Simulation summary

compound & symmetry & case & lab value & method & remark & static relative permittivity \\
\hline
LiHgBiF$_6$ & P3 & +1% uniaxial strain along [0001], other dimensions held & - & PBEsol & - & 34.0 \\
GaAl$_2$N$_3$ & Imm2 & - & - & r2SCAN+D3(BJ)-ATM & - & 8.5 \\
RbICl$_2$ (rubidium dichloroiodate) & P6$_3$/mmc & - & - & r2SCAN+D3(BJ) & - & 5.0 \\
Mg$_2$CdZnS$_4$ & Amm2 & - & - & r2SCAN & - & 7.6 \\
KSc$_2$BiO$_6$ & R3 & at 8 GPa & - & r2SCAN & - & 12.6 \\
ZnCdSSe & Cm & +0.5% biaxial strain in the (001) plane & - & PBEsol & doubtful & 10.1 \\
Mg$_5$SeTe$_4$ & I$\bar{4}$m2 & -3% biaxial strain in the (001) plane, other dimensions held & - & PBEsol & - & 7.5 \\
BaMgCO$_3$F$_2$ & P6$_3$/m & - & - & r2SCAN & - & 9.8 \\
CsRb$_2$KH$_4$ & Cmmm & - & - & PBEsol & - & 8.9 \\
LiTaRuSi & F$\bar{4}$3m & - & - & PBEsol & - & 36.1 \\
CsCaInBr$_2$Cl$_4$ & C2 & - & - & PBEsol & - & 6.4 \\
NaHTe & C2 & - & - & PBEsol & - & 5.5 \\
triclinic RbLi2BiBr5Cl & P1, No. 1 & - & - & PBEsol & - & 8.9 \\
CuAl$_3$P$_2$Se$_2$ & P$\bar{4}$m2 & - & - & PBEsol & doubtful & 10.3 \\
NaSr$_2$RbCl$_6$ & R3 & - & - & r2SCAN & - & 5.8 \\
KScIn$_2$I$_5$Cl & P1 & - & - & PBEsol & - & 11.8 \\
PbTiO$_3$ (lead(II) titanate) & R3m & on the lattice of PbHfO3 & unstrained PbTiO3 (phase not stated): static permittivity = 200 (approximate, ceramic with PbTiO3 main phase) & PBEsol & - & 80.2 \\
YGaO$_3$ & R32 & - & - & r2SCAN+D3(BJ)-ATM & - & 17.8 \\
RbK2LaCl6 & R3 & - & - & r2SCAN & - & 5.1 \\
InAl3P2As2 & R3m & at 6 GPa & - & PBEsol & - & 11.2 \\
Na2Ga2SeTe3 & C2 & - & - & r2SCAN & - & 9.3 \\
BaCaPt2O6 & Amm2 & - & - & PBEsol & doubtful & 15.1 \\
RbKTl$_2$S$_2$ & Pm & - & - & r2SCAN+D3(BJ) & - & 9.4 \\
In3Al2P5 & I-4m2 & +2% biaxial strain in the (001) plane & - & r2SCAN & - & 11.5 \\
MgGaAlSeSTe$_2$ & P1 & - & - & r2SCAN & - & 8.8 \\
BaZrN$_2$ & P4/nmm & at 4 GPa & - & BLYP & doubtful & 31.2 \\
RbBiSeTe & R3m & - & - & PBEsol & doubtful & 29.4 \\
CsHS (cesium bisulfide) & I4/m & - & - & PBEsol & - & 9.0 \\
BaPbZnO2Br2 & Cm & - & - & r2SCAN & - & 16.2 \\
Ca$_5$Au$_2$O$_8$ & I4/mmm & - & - & PBEsol & doubtful & 15.6 \\
Sr$_2$AlVO$_6$ & Fm$\bar{3}$m & - & - & PBEsol & - & 39.0 \\
MgYNO & Pmc21 & - & - & PBEsol & - & 15.6 \\